Simulation summary

According to a learned potential, on a structure that it relaxed and DFT didn't, NTiV2 in P4/nmm, tetragonal (partner: MgO(001), face: (0 0 1)) has a W_ad on MgO(001) (MLIP energies and relaxed geometry, no DFT relaxation) of 2.34 J m⁻², a wetting ratio with MgO(001) from a machine-learned potential (structure relaxed with that potential, not with DFT) of 0.53 and a MLIP-predicted interfacial energy γ with MgO(001) for a geometry optimized by the MLIP rather than DFT of 1.05 J m⁻².